PbZn(BO3)2 (R-3)
functional: HSE
calculated E$_{g}$^dir: 3.69 eV
ρ$_{calc}$: 6.36 g/cm^3